DFT results

1. LaCu4AsP2 (P4/nmm): r2SCAN colour CIELAB (L*) 76, colour CIELAB (a*) -1, colour CIELAB (b*) -2, colour CIELAB (C*) 2